Computed values

rhombohedral potassium fluoroboratoberyllate (#155) / r²SCAN / rms displacement at 298 K (O, c): 0.167 Å / rms displacement at 298 K (O, perpendicular to c): 0.064 Å / rms displacement at 298 K (F, c): 0.127 Å / rms displacement at 298 K (F, perpendicular to c): 0.150 Å
hexagonal ScNi₃Ga₂ (#194) / r²SCAN / plasma energy: 4.5 eV / root mean square Fermi speed: 0.46 ×10⁶ m/s / states of both spins at Fermi level: 0.48 per eV per atom / electron phonon coupling lambda: 0.22 / transport electron phonon coupling: 0.23 / phonon energy below which half of the transport coupling lies: 18 meV